Simulation summary

WC gives the (10-10) surface of Al₃Pd₂Sc₃Si (#189) (12.2 Å film) a work function φ of 3.11 eV.

optPBE-vdW predicts that a Cl-for-Se substitution (Cl_Se) in a sheet of PtSe₂ (4.17% Cl) has a work function φ of 4.75 eV.

HSE06 predicts that the (10-10) surface of AlGa₂Zr₆ (#189) (6.5 Å film) has a work function φ of 3.49 eV.

rVV10 predicts that a nanosheet of NiSe (#166) (1 layer) has a work function φ of 4.83 eV.

r²SCAN+D3(BJ)+SOC predicts that the (11-20) surface of GeMoRu (#187) (4.2 Å film) has a work function φ of 4.53 eV.

r²SCAN gives the (100) surface of KMnSb (#129) (11.4 Å film) (remark: not the ground state) a work function φ of 2.85 eV.

PBEsol predicts that the (001) surface of NbPt₃Ti₂ (#74) (17.7 Å film) has a work function φ of 4.44 eV.

PBEsol gives the (100) surface of C₄NiSc₃ (#71) (5.1 Å film) a work function φ of 3.84 eV.

HSEsol predicts that the (10-10) surface of Cu₃SiTi₂ (#194) (4.2 Å film) (remark: doubtful) has a work function φ of 4.08 eV.

r²SCAN+rVV10 predicts that the (001) surface of HfNiSc (#62) (3.8 Å film) has a work function φ of 2.91 eV.

PBEsol gives the (100) surface of Ge₃LaPt (#107) (4.5 Å film) a work function φ of 4.32 eV.

LDA gives the (001) surface of Ag₃Au₂ (#71) (7.2 Å film) a work function φ of 4.60 eV.